First-principles data

According to PBEsol on r2SCAN geometries, slip by 1/2[110] on (001) in HfC (space group Fm-3m) (remark: not checked against measurements) has a γ_usf with in-plane atomic positions held fixed and relaxation along the plane normal of 3215 mJ/m². At the PBEsol on r2SCAN geometries level, slip by 1/2[11̄0] on the (111) plane in carborundum (SiC) (space group F4̄3m) (shuffle set, free-electron concentration of 2×10²⁰ cm⁻³) (remark: not checked against measurements) shows a γ_usf with in-plane atomic positions held fixed and relaxation along the plane normal of 3717 mJ/m². According to r2SCAN, slip by 1/2[11̄0] on the (111) plane in boron monophosphide (BP) (space group F4̄3m) (cut through the narrowly spaced double layer, i.e. the glide set) (remark: not checked against measurements) has a γ_usf with in-plane atomic positions held fixed and relaxation along the plane normal of 7363 mJ/m², a fraction of the full slip at which the generalized stacking fault energy peaks, relaxed only along the normal of 0.5 and a theoretical shear strength from the maximum slope of the γ-surface slip path, with relaxation only perpendicular to the slip plane of 87.92 GPa. According to PBEsol on r2SCAN geometries, slip by 1/6[112̄] on the (111) plane in elemental silicon (Si) (space group Fd3̄m) (glide-set plane, n-type with a carrier density of 10×10²⁰ cm^-3) (remark: not checked against measurements) has a γ_usf with in-plane atomic positions held fixed and relaxation along the plane normal of 1780 mJ/m² and a generalized stacking fault energy (GSFE) at the end of the slip path, relaxed only normal to the fault plane of 46.2 mJ/m². According to PBEsol on r2SCAN geometries, slip by 1/3[1̄1̄23] on the (112̄2) plane in cadmium(II) selenide (CdSe) (space group P6₃mc) (d = 1.39 Å between the atomic planes on either side of the cut) (remark: not checked against measurements) has a γ_usf with in-plane atomic positions held fixed and relaxation along the plane normal of 865 mJ/m². At the r2SCAN level, slip by 1/3[21̄1̄0] on the (011̄0) plane in titanium disilicide (TiSi₂) (space group P6₂22) (d = 0.66 Å between the atomic planes on either side of the cut) (remark: not checked against measurements) shows an unstable stacking fault energy γ_usf with in-plane relaxation also allowed of 1893 mJ/m² and a normalised shear displacement at the peak of the γ-line, relaxed laterally and along the normal of 0.65. According to PBEsol on r2SCAN geometries, slip by 1/2[1-10] on (111) in GaSb (space group F-43m) (in the glide set) (remark: not checked against measurements) has a γ_usf with in-plane atomic positions held fixed and relaxation along the plane normal of 2534 mJ/m². According to RPBE on r2SCAN geometries, slip by 1/3[1̄21̄0] on the (101̄0) plane in titanium (Ti) (space group P6₃/mmc) (3% tensile strain normal to the plane, including the work done against the constant normal stress) (remark: not checked against measurements; the true top may lie between two points) has a γ_usf with in-plane atomic positions held fixed and relaxation along the plane normal of 197 mJ/m². According to r2SCAN, slip by 1/2[11̄0] on the (111) plane in indium monoarsenide (InAs) (space group F4̄3m) (cut through the narrowly spaced double layer, i.e. the glide set) (remark: not checked against measurements) has a γ_usf with in-plane atomic positions held fixed and relaxation along the plane normal of 2829 mJ/m², a fraction of the full slip at which the generalized stacking fault energy peaks, relaxed only along the normal of 0.5 and a theoretical shear strength from the maximum slope of the γ-surface slip path, with relaxation only perpendicular to the slip plane of 25.55 GPa. At the RPBE on r2SCAN geometries level, slip by 1/2[11̄0] on the (111) plane in scandium trialuminide (Al₃Sc) (space group Pm3̄m) (2.29 Å between the planes across the cut, 3% out-of-plane compressive strain, constant-stress enthalpy including the work done against the normal load) (remark: not checked against measurements) shows an unstable stacking fault energy γ_usf with in-plane relaxation also allowed of 736 mJ/m². According to LDA on r2SCAN geometries, slip by 1/3[2-1-10] on (0001) in Re (space group P63/mmc) (remark: not checked against measurements) has a γ_usf with in-plane atomic positions held fixed and relaxation along the plane normal of 1630 mJ/m². According to RPBE on r2SCAN geometries, slip by 1/2[11̄0] on the (110) plane in titanium(IV) carbide (TiC) (space group Fm3̄m) (in-plane biaxial strain of −2% (negative = compressive)) (remark: not checked against measurements) has a γ_usf with in-plane atomic positions held fixed and relaxation along the plane normal of 2360 mJ/m². According to HSE06 on r2SCAN geometries, slip by 1/6[112̄] on the (111) plane in gallium monophosphide (GaP) (space group F4̄3m) (slip between the narrowly spaced planes (glide set), biaxial in-plane strain of −2%) (remark: not checked against measurements) has a γ_usf with in-plane atomic positions held fixed and relaxation along the plane normal of 1562 mJ/m² and a generalized stacking fault energy (GSFE) at the end of the slip path, relaxed only normal to the fault plane of 21.3 mJ/m². At the LDA on r2SCAN geometries level, slip by 1/2[11̄0] on the (110) plane in metallic rhodium (Rh) (space group Fm3̄m) (remark: not checked against measurements) shows a γ_usf with in-plane atomic positions held fixed and relaxation along the plane normal of 1274 mJ/m². At the RPBE on r2SCAN geometries level, slip by 1/2[11̄0] on the (110) plane in titanium(III) nitride (TiN) (space group Fm3̄m) (normal strain of −3% across the plane (negative = compressive), σ⊥ held at the resulting value and its work included) (remark: not checked against measurements) shows a γ_usf with in-plane atomic positions held fixed and relaxation along the plane normal of 1870 mJ/m². According to r2SCAN, shear displacement by [100] across the (001) plane in cobalt monosilicide (CoSi) (space group P2₁3) (d = 1.28 Å between the atomic planes on either side of the cut) (remark: not checked against measurements; a lower, probably false magnetic state was set aside; this method probably overstates the magnetism) has an unstable stacking fault energy γ_usf with in-plane relaxation also allowed of 1956 mJ/m² and a normalised shear displacement at the peak of the γ-line, relaxed laterally and along the normal of 0.25. According to r2SCAN, slip by 1/2[110] on the (001) plane in cadmium(II) telluride (CdTe) (space group F4̄3m) (d = 1.64 Å between the atomic planes on either side of the cut) (remark: not checked against measurements) has a γ_usf with in-plane atomic positions held fixed and relaxation along the plane normal of 1015 mJ/m², a fraction of the full slip at which the generalized stacking fault energy peaks, relaxed only along the normal of 0.5 and a theoretical shear strength from the maximum slope of the γ-surface slip path, with relaxation only perpendicular to the slip plane of 7.78 GPa. According to LDA on r2SCAN geometries, slip by 1/3[112̄0] on the (0001) plane in AlTi₂N (space group P6₃/mmc) (d = 2.24 Å between the atomic planes on either side of the cut) (remark: not checked against measurements) has a γ_usf with in-plane atomic positions held fixed and relaxation along the plane normal of 1731 mJ/m². According to HSE06 on r2SCAN geometries, slip by 1/2[11̄0] on the (111) plane in aluminium arsenide (AlAs) (space group F4̄3m) (shuffle set, free-electron concentration of 10×10²⁰ cm⁻³) (remark: not checked against measurements) has an unstable stacking fault energy γ_usf with in-plane relaxation also allowed of 932 mJ/m². According to PBEsol on r2SCAN geometries, slip by 1/3[1-100] on (0001) in InN (space group P63mc) (in the glide set, with 10×10²⁰ free electrons per cm³) (remark: not checked against measurements) has a γ_usf with in-plane atomic positions held fixed and relaxation along the plane normal of 1384 mJ/m² and a generalized stacking fault energy (GSFE) at the end of the slip path, relaxed only normal to the fault plane of 56.8 mJ/m². At the PBEsol on r2SCAN geometries level, slip by 1/2[11̄1] on the (121) plane in copper dialuminide (CuAl₂) (space group I4/mcm) (d = 1.17 Å between the atomic planes on either side of the cut) (remark: not checked against measurements) shows a γ_usf with in-plane atomic positions held fixed and relaxation along the plane normal of 1018 mJ/m². At the PBEsol on r2SCAN geometries level, shear displacement by [100] across the (010) plane in elemental tin (Sn) (space group I4₁/amd) (remark: not checked against measurements) shows a γ_usf with in-plane atomic positions held fixed and relaxation along the plane normal of 284 mJ/m². According to RPBE on r2SCAN geometries, slip by 1/3[1̄1̄23] on the (112̄2) plane in elemental magnesium (Mg) (space group P6₃/mmc) (remark: not checked against measurements) has a γ_usf with in-plane atomic positions held fixed and relaxation along the plane normal of 490 mJ/m². According to HSE06 on r2SCAN geometries, slip by 1/2[11̄0] on the (111) plane in aluminium antimonide (AlSb) (space group F4̄3m) (on the shuffle plane, hole density nh = 10×10²⁰ /cm³ (free carriers)) (remark: not checked against measurements) has an unstable stacking fault energy γ_usf with in-plane relaxation also allowed of 870 mJ/m². At the PBEsol on r2SCAN geometries level, slip by 1/2[11̄0] on the (111) plane in boron nitride (BN) (space group F4̄3m) (shuffle set) (remark: not checked against measurements) shows an unstable stacking fault energy γ_usf with in-plane relaxation also allowed of 6608 mJ/m². According to r2SCAN, slip by 1/3[1̄21̄0] on the (101̄0) plane in elemental ruthenium (Ru) (space group P6₃/mmc) (biaxially stretched by 2% in the plane) (remark: not checked against measurements) has a γ_usf with in-plane atomic positions held fixed and relaxation along the plane normal of 1305 mJ/m², a fraction of the full slip at which the generalized stacking fault energy peaks, relaxed only along the normal of 0.45 and a theoretical shear strength from the maximum slope of the γ-surface slip path, with relaxation only perpendicular to the slip plane of 18.33 GPa. According to PBEsol on r2SCAN geometries, slip by 1/2[11̄0] on the (110) plane in nickel disilicide (NiSi₂) (space group Fm3̄m) (d = 1.90 Å between the atomic planes on either side of the cut) (remark: not checked against measurements) has a γ_usf with in-plane atomic positions held fixed and relaxation along the plane normal of 1600 mJ/m². According to r2SCAN, slip by 1/2[1-11] on (110) in V (space group Im-3m) (remark: not checked against measurements) has a γ_usf with in-plane atomic positions held fixed and relaxation along the plane normal of 714 mJ/m², a fraction of the full slip at which the generalized stacking fault energy peaks, relaxed only along the normal of 0.5 and a theoretical shear strength from the maximum slope of the γ-surface slip path, with relaxation only perpendicular to the slip plane of 8.54 GPa. According to r2SCAN, shear displacement by [0001] across the (112̄0) plane in SnAu (space group P6₃/mmc) (d = 2.18 Å between the atomic planes on either side of the cut) (remark: not checked against measurements) has a γ_usf with in-plane atomic positions held fixed and relaxation along the plane normal of 527 mJ/m², a fraction of the full slip at which the generalized stacking fault energy peaks, relaxed only along the normal of 0.46 and a theoretical shear strength from the maximum slope of the γ-surface slip path, with relaxation only perpendicular to the slip plane of 3.48 GPa. According to r2SCAN, slip by 1/2[11̄0] on the (111) plane in indium monophosphide (InP) (space group F4̄3m) (on the shuffle plane, hole density nh = 2×10²⁰ /cm³ (free carriers)) (remark: not checked against measurements) has an unstable stacking fault energy γ_usf with in-plane relaxation also allowed of 901 mJ/m² and a normalised shear displacement at the peak of the γ-line, relaxed laterally and along the normal of 0.5. According to PBEsol on r2SCAN geometries, slip by 1/6[11-2] on (111) in GaAs (space group F-43m) (in the glide set, with 10×10²⁰ free holes per cm³) (remark: not checked against measurements) has a γ_usf with in-plane atomic positions held fixed and relaxation along the plane normal of 1041 mJ/m² and a generalized stacking fault energy (GSFE) at the end of the slip path, relaxed only normal to the fault plane of 46.1 mJ/m². At the PBEsol on r2SCAN geometries level, shear displacement by [010] across the (001) plane in nickel monogermanide (NiGe) (space group Pnma) (interplanar spacing at the slip plane 1.00 Å, lattice parameters b < a < c) (remark: not checked against measurements) shows a γ_usf with in-plane atomic positions held fixed and relaxation along the plane normal of 1553 mJ/m².